Computed values

(110)-oriented MgTaNi₂ surface (P4/mmm), film 8.7 angstroms in thickness by DFT-HSE06 (remark: doubtful: it includes the strain energy of another functional's geometry) → E_surf 1.73 J/m2
(112̄0)-oriented Sc₄InGaN₂ surface (P6̄m2), film 4.8 angstroms in thickness by DFT-r2SCAN → E_surf 1.57 J/m2